Formula; Space group; System; Theory; Remark; Result; experimental value
TlAlH4; I4/mcm, No. 140; +1.5% (001) biaxial strain; PW91; -; volume 12.2 Å³ per atom; -
CdMnSe2; Cm, No. 8; -; GGA-PBEsol; -; "lattice constant a 7.173 Å; lattice constant b 4.213 Å; lattice constant c 6.841 Å; density 5.226 g/cm³; mean distance to the nearest neighbour 2.519 Å; β of the conventional cell 90.62 °"; -
AuBiSSe; R3m, No. 160; under an applied pressure of 3 GPa; PBEsol+D3; -; calculated smallest direct gap 1.585 eV; -
Ca2Pd2Ge; Fdd2, No. 43; -; GGA-PBEsol; -; longest distance from Ge to its first shell of neighbours 2.511 Å; -
ZnGa2; Fm-3m; -; r2SCAN meta-GGA; -; "density of states within about 0.2 eV of the Fermi level 0.317 states/eV per atom; mean Fermi velocity 13.36 10⁵ m/s"; -
2H-silver indium oxide; P63/mmc, No. 194; -; GGA-PBEsol; doubtful; static permittivity 9.0; -
TaHfSe4; P2/m, No. 10; -; r2SCAN+rVV10; doubtful: it includes the strain energy of another functional's geometry; energy of formation -1.19 eV per atom; -
CsLi3Fe4F12; Pm, No. 6; -; PBE+U; -; volume 12.8 Å³ per atom; -
Heusler Co2MnSb; -; -; GGA-PBEsol; -; "density 9.379 g/cm³; mean distance to the nearest neighbour 2.568 Å; lattice constant a 5.931 Å; mean distance from the Sb site to its 8 nearest neighbours 2.568 Å"; -
indium mononitride; -; -; vdW-DF-C09; -; lowest optical phonon at the zone centre (negative if imaginary) 76.12 cm⁻¹; -
InAlO3; R-3c; -; GGA-PBE; -; "lowest optical phonon at the zone centre (negative if imaginary) -137.9 cm⁻¹; mean electronic relative permittivity 4.571; long-wavelength refractive index (mean over directions) 2.138"; -
B2NAs; P-6m2, No. 187; -; optB88-vdW; -; volume 13.6 Å³ per atom; -
Hf3ZrO8; Cmmm, No. 65; under an applied pressure of 5 GPa; PBE0@PBE; -; calculated smallest direct gap 6.185 eV; -
rutile germanium(IV) oxide; -; -; GGA-PBEsol; -; energy relative to the Fd-3m structure -221.5 meV/atom; -
LiAgH2; I41/amd, No. 141; -; PET-MAD-S 1.6 (machine-learned potential); doubtful: it relaxed to a cell whose proportions differ from the given one's by over 8%; volume 9.5 Å³ per atom; -
MoNbCN; R3m, No. 160; -; MACE-MPA-0 (machine-learned potential); -; volume 10.7 Å³ per atom; -
cubic barium metatitanate; -; +1.5% (110) biaxial strain; HSE06 hybrid DFT; -; calculated smallest direct gap 2.992 eV; unstrained BaTiO3 (Pm-3m): band gap = 3.41 eV (thermal gap from high-temperature equilibrium conductivity (above 600 C), conductivity minimum vs PO2)
CrFe2Al; Fm-3m, No. 225; -; GGA-PBEsol; -; bulk modulus 236 GPa; -
MnSeTe; P21/c; -1.2% uniaxial strain along [001]; GGA-PBEsol; -; volume 19.3 Å³ per atom; -
NaSr2LaTi4O12; P-42m, No. 111; +1.6% (001) biaxial strain; GGA-PBE; -; "lattice constant a 5.609 Å; lattice constant c 7.806 Å; density 4.873 g/cm³; mean distance to the nearest neighbour 2.100 Å; shortest distance from La to its first shell of neighbours 2.554 Å; longest distance from La to its first shell of neighbours 2.913 Å"; -
half-Heusler ScPtSb; -; -; HSE06 hybrid DFT; -; calculated smallest direct gap 1.495 eV; -
AgTlSe; Pnma, No. 62; -; GGA-PBEsol; -; calculated band gap 0.39 eV; -
Y2InGaO6; P-6m2, No. 187; -; PBE0@PBE; -; calculated smallest direct gap 4.953 eV; -
WMo3N4; P63mc; at 2.5 GPa; PET-OMAD-S (machine-learned potential); -; volume 9.8 Å³ per atom; -